{"compound": "Ba1 Co1 Ge1 Sr1", "space_group": "Pm", "system": "2:2 superlattice", "method": "DFT (r2SCAN)", "mean distance from Sr to its 6 nearest neighbours [Å]": 3.178, "mean distance from Ba to its 6 nearest neighbours [Å]": 3.282}
{"compound": "Ba1 Ca4 Se1 Sr1 Te5", "space_group": "C2/m", "system": "2:2 superlattice", "method": "hybrid DFT (HSE06)", "mean distance from Sr to its 6 nearest neighbours [Å]": 3.274, "mean distance from Ba to its 6 nearest neighbours [Å]": 3.361}